Simulation summary

CCSD(T)//ωB97X-D3(BJ) predicts that the gas-phase ion-pair formation e⁻ + GaH2Et → GaH2⁻ + C2H5⁺ + e⁻ (remark: not checked against measurements) has a thermochemical threshold energy at 0 K of 9.95 eV.

PBE0-D3(BJ)//ωB97X-D3(BJ) predicts that the gas-phase dissociative electron attachment e⁻ + NEt → H2CN + CH3⁻ (parent molecule: ethylnitrene) (remark: not checked against measurements) has a thermochemical threshold energy at 0 K of 1.15 eV.